DFT results

Within r²SCAN, trigonal Zr2Ni6Ge [P-3m1, no. 164] is found to have a Ge 4p orbital occupancy per atom of 3.2 and a band center ε_4p − EF of occupied Ge states of -4.44 eV.
monoclinic BiIn2GaSe6 [C2/c, no. 15] was studied in r2SCAN+rVV10, where its Bi 6s orbital occupancy per atom equals 2.0, its band center ε_6s − E_VBM of occupied Bi states equals -9.98 eV, its Bi 6p orbital occupancy per atom equals 2.2, its In 5s orbital occupancy per atom equals 1.0, its band center ε_5s − E_VBM of occupied In states equals -5.91 eV and its In 5p orbital occupancy per atom equals 1.6.